Computed values

At the DFT (PBEsol) level, Ta substituting for Mo in Rb3NaMo2O8 [P-3m1] (1 in 6) shows a net spin magnetisation per cell of 1 Bohr magnetons and a maximum site-projected spin moment of 0.329 Bohr magnetons.